Q: What does DFT (PBEsol) give for Fe4Co8SiGe3 in Pm-3m?
A: The density is 8.799 g/cm³, the mean distance to the nearest neighbour is 2.417 Å, the lattice constant a is 5.621 Å, the mean distance from Ge to its 8 nearest neighbours is 2.445 Å and the mean distance from Si to its 8 nearest neighbours is 2.401 Å.

Q: What does BEEF-vdW give for the (10-10) surface of ZrTi5 in P-62m (4.4 Å film)?
A: The work function is 3.50 eV.

Q: What does OFR2 give for substitutional Sn on the Ge site (Sn_Ge) in tetragonal Ta₂Ge in I4/mcm (Sn doping level: 25%)?
A: The density of states within about 0.4 eV of the Fermi level is 0.611 states/eV per atom.

Q: What does HSE06 hybrid DFT give for hexagonal ScIrSn(10-10) in P-62m (film thickness 13.0 Å)?
A: The density of states within about 0.2 eV of the Fermi level is 0.496 states/eV per atom.

Task: estimate the DFT-LDA result for Sb substituting for Po (site 1 of 3) in Tl2Po in P3 (16.7% Sb).
Answer: calculated gap between filled and empty levels 0.000 eV

Task: estimate the r2SCAN meta-GGA result for a neutral Ni vacancy defect (Vac_Ni) (site 2 of 4) in monoclinic Ni₃Fe in Cm (periodic cell with 32 atoms).
Answer: density of states within about 0.4 eV of the Fermi level 0.849 states/eV per atom, spin polarisation near the Fermi level -67.10 %, net spin moment of the cell 39.97 μB and largest spin moment on one atom 3.111 μB

Task: estimate the r2SCAN+D3(BJ)-ATM result for double perovskite Ca₂MgWO₆(0 1 0) (film thickness 11.1 Å).
Answer: surface energy 1.68 J/m²

Task: estimate the r2SCAN meta-GGA result for monoclinic Ag₄Cu(0 0 1) in C2/c (film thickness 9.2 Å).
Answer: density of states within about 0.2 eV of the Fermi level 0.303 states/eV per atom

Task: estimate the LAK result for a neutral O vacancy defect (Vac_O) (site 2 of 3) in monoclinic Mn₄SnO₈ in C2/m (periodic cell with 26 atoms) (remark: not the ground state).
Answer: net spin moment of the cell 34 μB and largest spin moment on one atom 4.511 μB

Task: estimate the PBE0-1/3 result for substitutional Ge on the N site (Ge_N) in hexagonal Hf₂N₂Se in P6₃/mmc (site fraction 1/16).
Answer: net spin moment of the cell 1 μB and largest spin moment on one atom 0.229 μB

Task: estimate the HSE06 hybrid DFT result for substitutional Fe on the Mo site (Fe_Mo) in hexagonal Mo₂Ga₂C in P6₃/mmc (site fraction 1/16).
Answer: density of states within about 0.4 eV of the Fermi level 0.285 states/eV per atom, spin polarisation near the Fermi level -4.54 %, net spin moment of the cell 2.225 μB and largest spin moment on one atom 2.966 μB

Task: estimate the HSE06 hybrid DFT result for tetragonal LiMg₃W₂Pd₁₈ in I4mm.
Answer: density of states within about 0.4 eV of the Fermi level 0.426 states/eV per atom and energy of mixing from Mg2WPd9 and Li2WPd9 in the P4/mmm structure 2.471 meV/atom